Calculations on the reaction O-H* + MoO2Cl2 → O-MoO2Cl* + HCl at a full inhibitor layer of methanesulfonic acid (bound by MeSO3H + OH* → CH3SO3* + H2O; 3.4 per nm²), less one molecule per cell, on non-crystalline SiO2 with 4.1 surface OH groups per square nanometer (1.45 nm² supercell) with rev-vdW-DF2//r2SCAN+rVV10 (remark: not checked against measurements; one patch of a glass that a learned potential made; the slab has a lower form) yield a TS energy relative to separated reactants of 0.49 eV, an activation energy from the adsorbed state of 1.08 eV, an E(adsorbed products) − E(separated reactants) of 0.48 eV and a reaction energy including product desorption, relative to the separated reactants of 0.09 eV.